the reaction NH2* + O* → NH* + OH* on Si-terminated Mo3Si(110) | harmonic transition-state theory on optB88-vdW//rev-vdW-DF2 (remark: the same calculation in rev-vdW-DF2 missed its lab check on barriers) | log10 of the backward rate constant in site⁻¹ s⁻¹ at 300 °C and unit coverages: 9.4
reaction Al(CH3CH(CH3)O)(CH3)2* → Al(CH3CH(CH3)O)(CH3)* + CH3* on Al-terminated Al3Ti(110) | harmonic transition-state theory on RPBE//rev-vdW-DF2 (remark: no saddle, as the path falls straight to the products; a reactant or product has no intact minimum) | log10 of the backward rate constant in site⁻¹ s⁻¹ at 300 °C and unit coverages: 9.8
the reaction MoI* → Mo* + I* on Mo(110) precovered with 14.3 Si per nm², 1.12 nm² cell | harmonic transition-state theory on optB88-vdW//rev-vdW-DF2 (remark: the same calculation in rev-vdW-DF2 missed its lab check on clean surfaces' barriers; the surface itself rearranges; the layer rearranges into a higher form than its reference, and a lower one may exist) | log10 of the backward rate constant in site⁻¹ s⁻¹ at 300 °C and unit coverages: 13.1
the reaction AlH2(acac)* → AlH(acac)* + H* on Ir(111), acac: acetylacetonate | harmonic transition-state theory on optB88-vdW//rev-vdW-DF2 (remark: the same calculation in rev-vdW-DF2 missed its lab check on barriers) | log10 of the backward rate constant in site⁻¹ s⁻¹ at 300 °C and unit coverages: 12.1 | log10 of the probability of reaction per surface impingement from the gas at 300 °C: 0.0